Formula & Symmetry & Case & Theory & Remark & Result \\
\hline
V5Ge3 & I4/mcm & Ru in dilute solid solution & r2SCAN & it replaces V & enthalpy of solution at saturation 0.16 eV; change in volume on solute incorporation 2.2 Å³ per solute atom \\
Co3NiSi8 & Pm-3m & Sb in dilute solid solution & r2SCAN & it replaces Si & enthalpy of solution at saturation 1.52 eV; change in volume on solute incorporation 10.2 Å³ per solute atom; maximum binding energy between the solute and a neighbouring vacancy 0.60 eV \\
NiPdSi2 & P21/m & P in dilute solid solution & r2SCAN & it replaces Si & enthalpy of solution at saturation 0.47 eV; change in volume on solute incorporation 0.4 Å³ per solute atom \\
CsCl-type TiRe & - & Sn in dilute solid solution & r2SCAN & it replaces Re & enthalpy of solution at saturation -0.14 eV; change in volume on solute incorporation 7.0 Å³ per solute atom \\
Ni3PtSi4 & P21/m & Y in dilute solid solution & r2SCAN & it replaces Si & enthalpy of solution at saturation 3.20 eV; change in volume on solute incorporation 12.8 Å³ per solute atom \\
FeB-type TiSi & Pnma & dilute Ru solute & r2SCAN & it replaces Ti & enthalpy of solution at saturation 1.36 eV; change in volume on solute incorporation -3.3 Å³ per solute atom \\
MAX-phase Zr2InN & - & Al in dilute solid solution & r2SCAN & it replaces In & enthalpy of solution at saturation 0.31 eV; change in volume on solute incorporation -3.7 Å³ per solute atom \\
Ni7PtSi8 & P-1 & V in dilute solid solution & r2SCAN & it replaces Ni & enthalpy of solution at saturation 1.07 eV; change in volume on solute incorporation 4.4 Å³ per solute atom; impurity magnetic moment 0.7 μ_B \\
CoRu & Pmma & Si in dilute solid solution & r2SCAN & it replaces Co & enthalpy of solution at saturation 0.14 eV; change in volume on solute incorporation 1.4 Å³ per solute atom \\
tetragonal yttrium disilicide & - & Ga in dilute solid solution & r2SCAN & it replaces Si & enthalpy of solution at saturation -0.14 eV; change in volume on solute incorporation 1.8 Å³ per solute atom; maximum binding energy between the solute and a neighbouring vacancy -0.01 eV \\
B2 ruthenium monosilicide & - & Ba in dilute solid solution & r2SCAN & it replaces Si & enthalpy of solution at saturation 5.94 eV; change in volume on solute incorporation 19.4 Å³ per solute atom \\
molybdenum mononitride & P63/mmc & dilute B incorporated on the N sublattice (BN) & r2SCAN & - & enthalpy of solution at saturation 0.69 eV; change in volume on solute incorporation 1.9 Å³ per solute atom \\
alpha-tin(II) oxide & - & Ru in dilute solid solution & r2SCAN+rVV10 & it replaces Sn & enthalpy of solution at saturation 4.03 eV; change in volume on solute incorporation -0.2 Å³ per solute atom; impurity magnetic moment 1.2 μ_B; maximum binding energy between the solute and a neighbouring vacancy 0.86 eV \\
hexagonal Mn3Sn & P63/mmc & Au in dilute solid solution & r2SCAN & it replaces Sn & enthalpy of solution at saturation 0.47 eV; change in volume on solute incorporation -2.3 Å³ per solute atom \\
Cr2GaC & P63/mmc & dilute Cu solute & r2SCAN & it replaces Ga & enthalpy of solution at saturation 0.56 eV; change in volume on solute incorporation -0.1 Å³ per solute atom \\
C54 titanium disilicide & Fddd & Ta in dilute solid solution & r2SCAN & it replaces Ti & enthalpy of solution at saturation -0.06 eV; change in volume on solute incorporation 1.1 Å³ per solute atom \\